Computed values

Q: What does DFT-r2SCAN give for double perovskite TaLaCa2O6?
A: The mean distance between the tantalum site and the 6 closest atoms is 2.006 Å.

Task: estimate the DFT-r2SCAN result for cadmium dolomite (Mg0.5Cd0.5CO3) (under uniaxial strain of -4.5% in the [11-20] direction, other dimensions fixed).
Answer: conduction-band effective mass 0.93 m0

Q: What does DFT-r2SCAN give for Sc4InC2Pb in P-6m2, hexagonal?
A: The incompressibility is 93 GPa.

When unstrained Cu2SiS3 (phase not stated) is measured, the band gap is 2.56 eV.
Task: estimate the mTASK result for Cu2SiS3 in Cc, monoclinic (in the Cu2SiSe3 lattice).
Answer: calculated E_gap 2.32 eV

Q: What does DFT-PBEsol give for AlLaSe2 in Cm, monoclinic (under 1.5 GPa)?
A: The 50th-percentile optical transition energy is 2.323 eV.

Task: estimate the BEEF-vdW result for ordered MnGaAl0.5In0.5 in Cm, monoclinic.
Answer: N(E) within ~0.4 eV of E_F 0.556 states/eV per atom, spin polarization near E_F -11.86 % and largest atomic spin magnetic moment 1.793 Bohr magnetons

Task: estimate the r2SCAN+D3(BJ) result for PtMo2S6 in C2/m, monoclinic (under 6 GPa).
Answer: V/N 17.2 Å³ per atom

Task: estimate the WC result for ordered Ta0.5Nb0.5Mo in Pmmm, orthorhombic.
Answer: N(E) within ~0.2 eV of E_F 0.674 states/eV per atom and ⟨v_F⟩ 6.838 10⁵ m/s

Task: estimate the DFT-PBEsol result for Ni3Eu2 in P-3m1, trigonal (remark: without LO-TO splitting).
Answer: highest phonon wavenumber at q = 0 (without LO–TO splitting) 288 cm⁻¹

Q: What does PET-OMat-S (machine-learned potential) give for IrNbGe in P-42m, tetragonal?
A: The incompressibility is 169 GPa.

Q: What does DFT-PBEsol give for Eu2MgZnAl6 in C222?
A: The length of lattice vector a is 6.036 Å, the unit cell dimension b is 11.36 Å, the c is 6.050 Å, the calculated density is 4.449 g/cm^3, the average distance from each atom to its closest neighbor is 2.718 Å and the shortest Zn–neighbor distance in the first coordination shell is 2.583 Å.

Q: What does DFT-PBEsol give for RuNiSmGe2 in I-4m2, tetragonal?
A: The V/N is 17.0 Å³ per atom.

Task: estimate the SCAN result for Pb2GeO4 in Pnma, orthorhombic.
Answer: direction-averaged hole mass m_h (harmonic mean) 1.482 m0

Task: estimate the r2SCAN0 result for ordered In0.5Ga0.5N in R-3m, rhombohedral.
Answer: V/N 10.8 Å³ per atom

Task: estimate the HSE06+D3(BJ) result for Re3TaSe6Te2 in P-6m2, hexagonal (remark: doubtful: it includes the strain energy of another functional's geometry).
Answer: formation enthalpy -0.15 eV/atom

Q: What does optB88-vdW give for Cu4KS3 in P4/mmm, tetragonal ((001) plane strained biaxially by +2%)?
A: The N(E) within ~0.2 eV of E_F is 0.505 states/eV per atom.

Task: estimate the DFT-HSE06 result for GaAlSSe2 in Cm, monoclinic (ordering with Cm symmetry, 71% of pairs unlike).
Answer: calculated density 3.886 g/cm^3 and average distance from each atom to its closest neighbor 2.287 Å

Task: estimate the PET-OMAD-S (machine-learned potential) result for AgLa2Si2 in C2/m, monoclinic.
Answer: formation enthalpy -0.68 eV/atom

Task: estimate the PBEsol+DMFT result for AlV3 in P4/mmm, tetragonal.
Answer: largest persistent d-electron local moment in the paramagnet 0.314 Bohr magnetons, largest instantaneous d-shell moment m_inst 1.946 Bohr magnetons and ratio of the quasiparticle effective mass to the band mass 1.377

Q: What does DFT-PBEsol give for NiCa3N2O in P4/mmm, tetragonal (remark: not the ground state)?
A: The V/N is 14.5 Å³ per atom.

Task: estimate the r2SCAN+rVV10 result for C3H3IN2O3 in P2_1/m, monoclinic (remark: doubtful).
Answer: conduction-band effective mass 7.34 m0

Q: What does revTPSS give for Lu2Si2O7 in Fd-3m, cubic (remark: doubtful: it includes the strain energy of another functional's geometry)?
A: The formation enthalpy is -3.22 eV/atom.

Task: estimate the EAM (force field) result for Ni3Co6WTi2 in R3m, rhombohedral (remark: without LO-TO splitting).
Answer: highest phonon wavenumber at q = 0 (without LO–TO splitting) 337 cm⁻¹

Task: estimate the DFT-r2SCAN result for InTiF6 in R-3m, rhombohedral.
Answer: magnetic moment 0.11 μ_B/atom